First-principles data

With r²SCAN+rVV10, we obtain for a free-standing (111) film of 5 cation layers cut from polar orthorhombic (Pca21) HfO2 (polar axis c, with 1 NH3 taken up on each face per 45 Å² cell) (remark: not checked against measurements) a polar displacement in the film's middle as a share of the bulk's (along the bulk's direction) of 76 %, a polar displacement of the cations relative to the anions in the film's middle (in-plane magnitude) of 0.219 Å and a polar displacement of the cations relative to the anions in the film's middle (toward the positive face) of 0.069 Å. With r²SCAN ΔSCF on r²SCAN+rVV10 geometries, we obtain for an F atom (bonded to Si of the surface) of reacted hexafluorobutadiene (split into C5H3F5 (with CH3 from the slab, with no bond to the surface) and F (on Si)) on amorphous SiO2 with 4.1 Si-CH3 per nm² (coverage 0.69 per nm²) (remark: not checked against measurements; one small patch, and a learned potential made the glass; other products may be lower) a core-level F 1s binding-energy shift (relative to F bonded to C in gaseous C4F6, 1.35 Å from its heavy neighbour) of -1.36 eV, an initial-state part of the F 1s shift (relative to F bonded to C in gaseous C4F6, 1.35 Å from its heavy neighbour) of -1.01 eV and a final-state (screening) part of the F 1s shift (relative to F bonded to C in gaseous C4F6, 1.35 Å from its heavy neighbour) of -0.35 eV. Calculations on a Zn atom (neighbours O at 1.81, 1.86 and 2.03 Å; nearest metal In at 3.13 Å; 2.93 Å from the defect) at an O vacancy (charge +2; the missing O was bonded to 2 In, 1 Ga and 1 Zn; nearest metals Ga at 2.1 Å, In at 2.2 Å, In at 2.7 Å, Zn at 2.9 Å and Ga at 3.1 Å) in amorphous InGaZnO4 of low density (4.75 g/cm³) with r²SCAN ΔSCF (remark: not checked against measurements; a learned potential made the glass; includes a lasting rearrangement of the glass; without the cell's charged background, about 0.2 eV higher per unit of positive charge) yield a core-level Zn 2p binding-energy shift (relative to its element's mean in the defect-free film) of 0.85 eV. With a collision-limit estimate on r²SCAN-D4//PBE0-D3(BJ) with Lindemann falloff, we obtain for the gas-phase reaction EtCpH → cyclo[C(CH2)CH2CHCHCH] + CH3 (EtCpH: 1-ethylcyclopentadiene) (remark: not checked against measurements) a log10 of an upper bound on the rate constant in s⁻¹ (300 °C, in 100 Pa of N2) of -3.8.